Simulation summary

1. tungsten ditelluride (WTe₂) (space group #187), 2D sheet, thickness of 3 layers: HISS+SOC ionisation energy 4.7 eV
2. Zr₂O (zirconium oxide) (space group #164): SevenNet-l3i5 (machine-learned potential) (remark: doubtful: it relaxed to a cell whose proportions differ from the given one's by over 8%) formation energy per atom -1.7 eV/atom
3. Ti4SiC2S (space group P-6m2): r²SCAN+D3(BJ) near-Fermi-level density of states (DOS, window half-width ≈ 0.4 eV) 0.343 states/eV per atom
4. CuSnAsS₄ (space group #74): M06-2X theoretical largest Eg near the Fermi energy 2.812 eV, theoretical E_gap (HOMO-LUMO) 2.812 eV
5. ScPdSi (scandium palladium silicide) (space group #157), neutral Pd vacancy, 27-atom supercell: r2SCAN near-Fermi-level density of states (DOS, window half-width ≈ 0.4 eV) 0.504 states/eV per atom
6. Ta4Co3IrGe4 (space group R3m): PBEsol atomic volume 16 Å3/atom
7. (010) Ag₂GeSiS₄ surface (space group #31), 12.8 Å slab: TASK EA 3.1 eV
8. LiC₂H₃O₅ (space group #1), N substituting for O (site 4 of 5), substituted fraction x = 1/20: r2SCAN M_tot per cell 0.999 μ_B, maximum site-projected spin moment 0.356 μ_B
9. AlGa3S4I4 (space group Cm): DD-PBE0 theoretical electronic band gap 2.6 eV
10. AgGa₂S₃I (space group #1), neutral S vacancy (next to 3 Ga), 35-atom supercell: HISS theoretical largest Eg near the Fermi energy 1.930 eV, theoretical E_gap (HOMO-LUMO) 1.930 eV
11. Co2Pd2Ni5 (space group C2/m): PBEsol lowest q = 0 optical phonon frequency ν_opt (minus sign if imaginary) 145.9 cm-1
12. Ge7Si7C2 (space group P1): r2SCAN lattice constant a 3.753 angstrom, lattice parameter b 6.452 angstrom, c 12.33 angstrom
13. NbMnCoGa intermetallic (space group #216), (110) surface, 10.4 Å slab: PBEsol surface energy 2.3 J/m²
14. Sc₂HfGe₂ (scandium hafnium germanide) (space group #127), (100) surface, 14.2 Å slab: r2SCAN work function φ 3.6 eV
15. Al₇As₄Sb₃ (space group #8), neutral As-on-Sb antisite (site 3 of 3), 28-site supercell, all Δμ = 0 relative to the elemental phases: PET-OMAD-S (machine-learned potential) defect formation energy -0.6 eV
16. Ga₃AlP₃Sb (space group #160), neutral P-on-Ga antisite (next to 4 P), 32-atom supercell: HSE06 theoretical E_gap (HOMO-LUMO) 0.000 eV
17. zinc-blende GaP (space group F-43m), Cl substituting for P, 1 in 16: MS-B86bl (remark: doubtful: it includes the strain energy of another functional's geometry) substitution energy E_sub 2.8 eV
18. LiSc₂RuO₆ (lithium scandium ruthenium oxide) (space group #14), Zr substituting for Sc, substituted fraction x = 1/8: optB88-vdW (remark: not the ground state; doubtful: it includes the strain energy of another functional's geometry) substitution energy E_sub -0.7 eV
19. (001) CrB-type manganese monoboride surface, 8.8 Å slab: r2SCAN work function φ 4.5 eV
20. Ba₃Ga₂Ge₂ (barium gallium germanide) (space group #71): WC near-Fermi-level density of states (DOS, window half-width ≈ 0.2 eV) 0.364 states/eV per atom
21. Sc₃InAl₂N₆ (scandium indium aluminum nitride) (space group #12), neutral Al vacancy, 36-atom supercell: r2SCAN theoretical largest Eg near the Fermi energy 2.062 eV, theoretical E_gap (HOMO-LUMO) 0.000 eV
22. RaSr₂F₆ (radium strontium fluoride) (space group #139): r2SCAN atomic volume 18 Å3/atom
23. lanthanum fluoride molybdate (LaMoO₄F) (space group #12), N substituting for O (site 1 of 3), substituted fraction x = 1/16: SCAN+rVV10 theoretical largest Eg near the Fermi energy 1.956 eV, theoretical E_gap (HOMO-LUMO) 1.358 eV
24. TaMo₄S₁₀ (tantalum molybdenum sulfide) (space group #8), neutral S vacancy (site 5 of 10), 30-atom supercell: rev-vdW-DF2 near-Fermi-level density of states (DOS, window half-width ≈ 0.4 eV) 0.249 states/eV per atom